| Crystal | Space group | Case | Functional | Remark | Result |
|---|---|---|---|---|---|
| 3C-SiC | F-43m | vacancy of Si next to interstitial H, 3C polytype, charge 0, spin 3/2, about C3v symmetry, nucleus: C with 3 Si at 1.85 Å, with the most spin, mean of 3 alike | PBEsol on HSE06 geometries | a state with opposed spins is lower; not HSE06's ground state | isotropic ¹³C hyperfine coupling a 26.3 MHz; axial ¹³C hyperfine coupling b (A∥ = a + 2b) 18.8 MHz; net spin on the atom (in its Voronoi cell) 0.651 electrons |
| C | Fd-3m | interstitial C next to interstitial C, charge +1, spin 1/2, about C2h symmetry, nucleus: C with 4 C at 1.52 to 1.65 Å, 2.44 Å from the atom with the most spin, mean of 2 alike | r²SCAN on HSE06 geometries | in a test radical the isotropic part was over 25% off the all-electron value | isotropic ¹³C hyperfine coupling a 10.7 MHz; axial ¹³C hyperfine coupling b (A∥ = a + 2b) 1.82 MHz |